Simulation summary

With r²SCANh, we obtain for Ta$_{2}$V$_{4}$O$_{9}$ in P3c1 a formation energy of -2.8 eV per atom.

With r²SCAN, we obtain for ordered HfTe$_{0.5}$SeS$_{0.5}$ in P2/m a formation energy of -1.5 eV per atom.